Simulation summary

Formula; Symmetry; System; Method; Result
La4N2Se3; C2/c, monoclinic; Cl atom occupying a Se lattice site (14-fold site), on 1 of 12 sublattice sites; DFT (r2SCAN); energy of substitution 0.00 eV
TiHf2NbO8; Cmmm, orthorhombic; -; DFT (r2SCAN); maximum local spin moment 0.696 μB
Sr2FePtSn6; Amm2; -; DFT (LDA); D(E) averaged from about 0.4 eV below to about 0.4 eV above E_F 0.532 states/eV per atom
GeSi3C3Sn; Amm2, orthorhombic; -; PET-OMat-S (machine-learned potential); lowest zone-center optical phonon frequency (negative if imaginary) 105.6 cm^-1